[PET-MAD-S 1.6 (machine-learned potential)] WIr5 [Amm2], -2.4% biaxial strain in the (100) plane: volume = 14 Å³/atom
[PET-MAD-S 1.6 (machine-learned potential)] La2Au2Cu [C2/m]: volume = 24 Å³/atom